Calculated properties

compound & system & functional & surface energy [J/m²] \\
\hline
zinc-blende ZnO(110) slab & 4.9 Å film & PBE & 0.91 \\